## L10 PtZn
r2SCAN+rVV10 results
theoretical density: 15.43 g cm⁻³
decomposition energy (negative if stable): -88 meV atom⁻¹
cohesive energy: 4.49 eV atom⁻¹
DOS at E_F: 0.21 per eV per atom

## Li3Co2FeO6 in C2/m
r2SCAN+U results
theoretical density: 4.99 g cm⁻³
decomposition energy (negative if stable): 76 meV atom⁻¹

## LiSm2OsO6 in P21/c
r2SCAN results
theoretical density: 8.31 g cm⁻³
decomposition energy (negative if stable): -26 meV atom⁻¹

## LiV4O5F7 in P1
r2SCAN+U results
theoretical density: 3.63 g cm⁻³
decomposition energy (negative if stable): 33 meV atom⁻¹

## orthorhombic La2InSi2 in Pbam, No. 55
r2SCAN results
theoretical density: 5.82 g cm⁻³
decomposition energy (negative if stable): -20 meV atom⁻¹
cohesive energy: 4.69 eV atom⁻¹
DOS at E_F: 0.36 per eV per atom

## monoclinic ThCN in C2/m, No. 12
r2SCAN results
theoretical density: 8.42 g cm⁻³
decomposition energy (negative if stable): 30 meV atom⁻¹
cohesive energy: 7.26 eV atom⁻¹

## rhombohedral Zn3Al2S6 in R3, No. 146
r2SCAN results
theoretical density: 3.22 g cm⁻³
decomposition energy (negative if stable): 25 meV atom⁻¹
cohesive energy: 3.76 eV atom⁻¹

## tetragonal Cs2VF5 in P4/mmm, No. 123
r2SCAN+U results
theoretical density: 3.91 g cm⁻³
decomposition energy (negative if stable): -27 meV atom⁻¹

## orthorhombic MnTeO3 in Pnma, No. 62
r2SCAN+U results
theoretical density: 5.83 g cm⁻³
decomposition energy (negative if stable): 38 meV atom⁻¹

## TiP-type HfAs in P63/mmc, No. 194
r2SCAN+rVV10 results
theoretical density: 10.78 g cm⁻³
decomposition energy (negative if stable): -189 meV atom⁻¹
cohesive energy: 6.09 eV atom⁻¹
DOS at E_F: 0.28 per eV per atom

## tetragonal In2GeSe in I-42d, No. 122
r2SCAN+rVV10 results
theoretical density: 5.42 g cm⁻³
decomposition energy (negative if stable): 15 meV atom⁻¹
cohesive energy: 3.33 eV atom⁻¹

## Ge3Si in P-4m2
r2SCAN results
theoretical density: 4.63 g cm⁻³
decomposition energy (negative if stable): 8 meV atom⁻¹
cohesive energy: 4.07 eV atom⁻¹